Simulation summary

rhombohedral Ga2InBAs4 in R3m, (11-20)-oriented surface, 7.8 Å thick film / HSE06 (remark: doubtful: it includes the strain energy of another functional's geometry) / surface energy 0.37 J/m2
V7Mo2 in C2/m, (100) surface, 17.9 Å film / HSE06 (remark: doubtful: it includes the strain energy of another functional's geometry) / surface energy 2.98 J/m2
tetragonal ZrCu4S4 in I-42m, (001)-oriented surface, 16.0 Å thick film / r2SCAN / surface energy 0.23 J/m2
tetragonal GaIr2YSi in P4/nmm, (100)-oriented surface, 8.1 Å thick film / r2SCAN / surface energy 1.79 J/m2
PuPt2Si2 in P4/nmm, (100) surface, 6.3 Å film / PBEsol (remark: not the ground state) / surface energy 1.56 J/m2
monoclinic ZnRh2Y2 in C2/c, (100)-oriented surface, 4.8 Å thick film / HSE12s (remark: doubtful: it includes the strain energy of another functional's geometry) / surface energy 1.23 J/m2
tetragonal Ir4RuY5 in P4/mmm, (110)-oriented surface, 9.6 Å thick film / HSE12s (remark: doubtful: it includes the strain energy of another functional's geometry) / surface energy 1.60 J/m2
Fe5Ir in Cmmm, (010) surface, 17.3 Å film / PBEsol / surface energy 3.05 J/m2
tetragonal ordered SrSe0.8Te0.2 in I4/m, (001)-oriented surface, 12.6 Å thick film / HSE06 / surface energy 0.33 J/m2
tetragonal CuAuNi2 in P4mm, (110)-oriented surface, 3.8 Å thick film / BEEF-vdW (remark: doubtful: it includes the strain energy of another functional's geometry) / surface energy 1.40 J/m2
tetragonal Rb2TeBr4I2 in I4/m, (101)-oriented surface, 6.4 Å thick film / PET-MAD-S 1.6+D3(BJ) (machine-learned potential) / surface energy 0.13 J/m2
tetragonal Zr2Ge in I4/mcm, (101)-oriented surface, 10.4 Å thick film / r2SCAN / surface energy 1.94 J/m2
tetragonal magnesium dicarbide in P4_2/mnm, (100)-oriented surface, 7.8 Å thick film / PBEsol / surface energy 1.16 J/m2
rhombohedral Zn2CdS3 in R3m, (11-20)-oriented surface, 7.8 Å thick film / r²SCAN+D4 / surface energy 0.53 J/m2
LaSnSe in P4/nmm, (100) surface, 8.4 Å film / HSE12 (remark: doubtful: it includes the strain energy of another functional's geometry) / surface energy 0.82 J/m2
TiNi6Ge6 in P6/mmm, (10-11) surface, 3.8 Å film / PBEsol / surface energy 1.54 J/m2